DFT-PBEsol gives As$_2$CsNa$_5$ in Immm, no. 71 a lowest q = 0 optical phonon frequency ν$_{opt}$ (minus sign if imaginary) of 29.82 cm-1. DFT-PBEsol gives As$_4$Ca in P2$_1$/c, no. 14 a lowest q = 0 optical phonon frequency ν$_{opt}$ (minus sign if imaginary) of 40.16 cm-1. MACE-MPA-0 (machine-learned potential) gives CrMo$_2$NPd in P4/mmm, no. 123 a lowest q = 0 optical phonon frequency ν$_{opt}$ (minus sign if imaginary) of 96.29 cm-1. PET-OMat-S (machine-learned potential) gives PRu$_6$Sn$_5$ in Immm, no. 71 a lowest q = 0 optical phonon frequency ν$_{opt}$ (minus sign if imaginary) of -107.8 cm-1. DFT-PBEsol gives scheelite-type KO$_4$Tc (+0.8% biaxial strain parallel to (001)) a lowest q = 0 optical phonon frequency ν$_{opt}$ (minus sign if imaginary) of 63.77 cm-1, an average ε$_∞$ of 2.800, a direction-averaged n(0) of 1.673 and a refractive index difference n$_e$ − n$_o$ of 0.046. MACE-MPA-0 (machine-learned potential) gives BaCdS2O8 in R-3 a lowest q = 0 optical phonon frequency ν$_{opt}$ (minus sign if imaginary) of 67.66 cm-1. AM05 predicts that CsHgLiTe$_2$ in I-4m2, no. 119 has a lowest q = 0 optical phonon frequency ν$_{opt}$ (minus sign if imaginary) of 41.45 cm-1. SevenNet-l3i5 (machine-learned potential) predicts that BaSrCa2Se8 in P422 has a lowest q = 0 optical phonon frequency ν$_{opt}$ (minus sign if imaginary) of 53.61 cm-1.